With HSE06, of the electrons alone, at long wavelengths, we obtain for LiSc(OCN)2(OH)2 [No. 8] a birefringence of 0.197 and an index of refraction of 1.584.
Calculations on LuSc3O6 [No. 206] with PBE0, of the electrons alone, at long wavelengths yield a birefringence of 0.000 and an index of refraction of 1.965.
Calculations on AlCrV2O8 [No. 12] with HSE06, on the structure from r2SCAN+U, of the electrons alone, at long wavelengths yield a birefringence of 0.079 and an index of refraction of 2.038.
With r2SCAN, of the electrons alone, at long wavelengths, we obtain for Ba2HfO4 [I4/mmm] a birefringence of 0.026 and an index of refraction of 2.018.
With r2SCANh, of the electrons alone, at long wavelengths, we obtain for InTh3N5 [P4/ncc] a birefringence of 0.050 and an index of refraction of 2.729.
With r2SCAN, of the electrons alone, at long wavelengths, we obtain for RbBaTiTaO6 [No. 36] a birefringence of 0.123 and an index of refraction of 2.168.
Calculations on Mg5WC4 [No. 59] with r2SCANh, of the electrons alone, at long wavelengths yield a birefringence of 0.192 and an index of refraction of 2.730.
Calculations on calcite-type AlBO3 with r2SCAN, of the electrons alone, at long wavelengths yield a birefringence of 0.073 and an index of refraction of 1.742.
Calculations on Zn2Ti3O8 [No. 155] with r2SCANh, of the electrons alone, at long wavelengths yield a birefringence of 0.384 and an index of refraction of 2.193.
Calculations on BSO4F [No. 146] with r2SCAN, of the electrons alone, at long wavelengths yield a birefringence of 0.094 and an index of refraction of 1.480.
With r2SCAN, of the electrons alone, at long wavelengths, we obtain for CaTe [No. 194] a birefringence of 0.213 and an index of refraction of 2.132.
With r2SCANh, of the electrons alone, at long wavelengths, we obtain for LiGaAl3P3S2 [No. 36] a birefringence of 0.185 and an index of refraction of 2.421.
With r2SCAN, of the electrons alone, at long wavelengths, we obtain for Ag2HgSiTe2Se2 [No. 5] a birefringence of 0.085 and an index of refraction of 3.145.
With r2SCAN, of the electrons alone, at long wavelengths, we obtain for Sc4Hf3O12 [P-1] a birefringence of 0.032 and an index of refraction of 2.113.
As measured, SiN (phase not stated) has a refractive index of 2.2 (at 1550 nm, LPCVD film, nominal composition). With r2SCANh, of the electrons alone, at long wavelengths, we obtain for SiN [No. 61] a birefringence of 0.036 and an index of refraction of 2.173.
With r2SCANh, of the electrons alone, at long wavelengths, we obtain for CuTa3O8 [P-62m] a birefringence of 0.212 and an index of refraction of 2.416.
When AlN (phase not stated) is measured, the refractive index is 2.2 (single crystal, approximate, nearly constant over 400-600 nm). With r2SCANh, of the electrons alone, at long wavelengths, we obtain for rock salt AlN a birefringence of 0.000 and an index of refraction of 2.155.
Calculations on Hg2SnSiP4 [No. 82] with r2SCANh, of the electrons alone, at long wavelengths yield a birefringence of 0.042 and an index of refraction of 3.441.
With HSE06, on the structure from r2SCAN+U, of the electrons alone, at long wavelengths, we obtain for CaFeSbO5 [No. 15] a birefringence of 0.105 and an index of refraction of 1.922.
Calculations on AgIr3S6 [No. 12] with HSE06, of the electrons alone, at long wavelengths yield a birefringence of 0.319 and an index of refraction of 3.024.
As measured, CaAl2O4 (P21/c) has a size of the birefringence of 0.02 (single crystal, at 589 nm) and a refractive index of 1.643 (at 589 nm, single value). With r2SCAN, of the electrons alone, at long wavelengths, we obtain for CaAl2O4 [P63mc] a birefringence of 0.047 and an index of refraction of 1.478.
With HSEsol, of the electrons alone, at long wavelengths, we obtain for MgIn4Se7 [No. 5] a birefringence of 0.044 and an index of refraction of 2.498.
Calculations on ZnIn2GeN4 [No. 121] with r2SCAN, of the electrons alone, at long wavelengths yield a birefringence of 0.005 and an index of refraction of 2.649.
With r2SCAN, of the electrons alone, at long wavelengths, we obtain for LiHoMgWN4 [No. 14] a birefringence of 0.164 and an index of refraction of 2.274.
Calculations on PbTi3O7 [No. 11] with r2SCANh, of the electrons alone, at long wavelengths yield a birefringence of 0.079 and an index of refraction of 2.357.
Calculations on Gd2WO6 [No. 19] with HSE06, on the structure from r2SCAN, of the electrons alone, at long wavelengths yield a birefringence of 0.029 and an index of refraction of 2.041.
With r2SCAN, of the electrons alone, at long wavelengths, we obtain for LiCaCuSiS4 [No. 144] a birefringence of 0.004 and an index of refraction of 2.268.
Calculations on CsTaO3 [No. 99] with r2SCAN, of the electrons alone, at long wavelengths yield a birefringence of 0.166 and an index of refraction of 1.898.
Calculations on Sb2OSeS [No. 12] with HSE06+D3, of the electrons alone, at long wavelengths yield a birefringence of 0.517 and an index of refraction of 3.145.
Calculations on PrNdW2N6 [Pc] with r2SCANh, of the electrons alone, at long wavelengths yield a birefringence of 0.329 and an index of refraction of 3.223.
Measurements on SrTiO3 (Pm-3m) find a refractive index of 2.49. Measurements on SrTiO3 (phase not stated) find a size of the birefringence of 0.001 (single crystal, 99% 18O-substituted, ferroelectric, approximate low-temperature maximum, zero field, rotating analyzer). With r2SCANh, of the electrons alone, at long wavelengths, we obtain for cubic SrTiO3 [Pm-3m] a birefringence of 0.000 and an index of refraction of 2.287.
Measurements on ZrTiO4 (Pbcn) find a refractive index of 2.2 (film, at 500 nm). With r2SCAN, of the electrons alone, at long wavelengths, we obtain for ZrTiO4 [No. 88] a birefringence of 0.185 and an index of refraction of 2.347.